First-principles data

Compound	Symmetry	System	Method	Remark	Result
Ca$_{2}$Pd$_{6}$Ga	No. 12	substitutional In on the Pd site (11-fold site), 1 of 24 replaced	DFT (r2SCAN)	-	electronic density of states near the Fermi level (within about 0.4 eV) 0.322 states/eV per atom
PtPd$_{3}$Bi$_{8}$	No. 148	(0001)-oriented surface, slab thickness = 3.9 Å	hybrid DFT (HSE06)	doubtful	workfunction 3.88 eV
La2Pt8Cu2AlGa3	Pm	-	DFT (PBEsol)	-	average volume per atom 17.0 Å^3/atom
SrMg$_{3}$Cu	No. 11	(110)-oriented surface, slab thickness = 8.1 Å	TASK	-	electronic density of states near the Fermi level (within about 0.2 eV) 0.512 states/eV per atom
In$_{2}$GeSTe$_{2}$	No. 156	(11$\bar{2}$0)-oriented surface, slab thickness = 6.2 Å	hybrid DFT (HSE06)	-	EA 3.95 eV
FePt$_{4}$	No. 87	-	DFT (r2SCAN)	-	C$_{13}$ 211.1 GPa; C$_{33}$ 307.8 GPa; C$_{44}$ 100.5 GPa; maximum site-projected spin moment 3.471 μB; ν$_{VRH}$ 0.359; v$_{L}$ (polycrystal) 4.317 km/s
YNb$_{2}$Fe$_{2}$	No. 139	neutral Nb antisite on the Fe site, simulation box of 25 atoms	hybrid DFT (HSE06)	-	electronic density of states near the Fermi level (within about 0.4 eV) 0.590 states/eV per atom
PdCuBr$_{6}$	No. 12	atomically thin sheet, layer number N = 1	rVV10	-	cleavage energy 0.34 J/m²
stannite Cu$_{2}$HgSiTe$_{4}$	-	(100)-oriented surface, slab thickness = 6.1 Å	hybrid DFT (HSE06)	-	computed bandgap energy 1.27 eV
A15 V$_{3}$Sn	-	substitutional Ti on the Sn site, 25% Ti doping	DFT (r2SCAN)	-	lattice parameter a 4.915 angstrom; ⟨d⟩ from the doped site to its 12 NNs 2.680 angstrom; atomic volume change ΔΩ/Ω$_{0}$ -1.243 %
ordered CdS$_{0.25}$Te$_{0.75}$	No. 25	-	HISS	-	computed largest energy gap near the Fermi level 1.662 eV; computed gap between the highest occupied and lowest unoccupied levels 1.662 eV
ScGeTe$_{3}$	No. 11	atomically thin sheet, layer number N = 1	DFT (LDA)	-	electronic density of states near the Fermi level (within about 0.2 eV) 0.403 states/eV per atom
Gd$_{2}$O$_{2}$Te	No. 139	(101)-oriented surface, slab thickness = 11.2 Å	DFT (PBEsol)	-	γ$_{surf}$ 0.96 J/m²
TiTaNb$_{3}$C$_{4}$	No. 8	-	DFT (r2SCAN)	-	E$_{f}$ -0.80 eV per atom
Ba$_{2}$SrAg	No. 160	(11$\bar{2}$0)-oriented surface, slab thickness = 9.0 Å	DFT (r2SCAN)	-	electronic density of states near the Fermi level (within about 0.2 eV) 1.413 states/eV per atom
Pd$_{3}$Cu	No. 194	(0001)-oriented surface, slab thickness = 4.4 Å	hybrid DFT (HSE06)	doubtful: it includes the strain energy of another functional's geometry	γ$_{surf}$ 1.28 J/m²
Cd$_{5}$Zn$_{2}$S$_{4}$Se$_{3}$	No. 160	neutral vacancy on the Se sublattice (site 3 of 3), simulation box of 42 atoms	hybrid DFT (HSE06)	-	computed largest energy gap near the Fermi level 1.677 eV; computed gap between the highest occupied and lowest unoccupied levels 1.677 eV
CaMgPd$_{2}$Si$_{2}$	No. 164	substitutional Zn on the Pd site, 1 of 18 replaced	DFT (PBEsol)	-	electronic density of states near the Fermi level (within about 0.4 eV) 0.418 states/eV per atom
CaI$_{2}$	-	substitutional Se on the I site in a sheet, 1 of 24 replaced	hybrid DFT (HSE06)	doubtful	ionization potential 7.30 eV
Pd$_{7}$AlGe$_{2}$	No. 139	(100)-oriented surface, slab thickness = 8.0 Å	r²SCAN+D3(BJ)-ATM	-	electronic density of states near the Fermi level (within about 0.2 eV) 0.357 states/eV per atom
ordered Ta$_{0.5}$Nb$_{0.5}$Pt$_{7}$	No. 123	-	SCAN	-	electronic density of states near the Fermi level (within about 0.4 eV) 0.811 states/eV per atom
Pt$_{3}$Cu$_{2}$	No. 83	-	DFT (PBEsol)	-	average volume per atom 13.7 Å^3/atom
Mg$_{2}$RhAu	No. 225	(110)-oriented surface, slab thickness = 4.5 Å	r²SCAN+SOC	-	γ$_{surf}$ 1.20 J/m²
Ta$_{5}$Si$_{3}$	No. 69	substitutional Ag on the Ta site (11-fold site), 1 of 20 replaced	r²SCAN+rVV10+SOC	doubtful: it includes the strain energy of another functional's geometry	ΔE$_{sub}$ 2.87 eV